{"formula": "tetragonal CaORh", "sg": "P4₂/mmc", "xc": "optB88-vdW", "density of states within about 0.4 eV of the Fermi energy [states/eV per atom]": 0.676}
{"formula": "antiperovskite CInSc₃", "sg": "Pm-3m", "xc": "MACE-MPA-0 (machine-learned potential)", "ΔHf [eV/atom]": -0.70}